Within HSE06 ΔSCF on r2SCAN geometries, the metal atom (of those within 4 Å) whose 1s level changes most at an O vacancy (charge +2) in gallium zinc oxide (amorphous, 5 Ga per 1 Zn) (remark: not checked against measurements; a learned potential made the glass; some sites include a lasting rearrangement of the glass) is found to have a scatter (1σ) of the core-level Ga 2p binding-energy shift (over 28 sites where that is Ga) of 0.34 eV.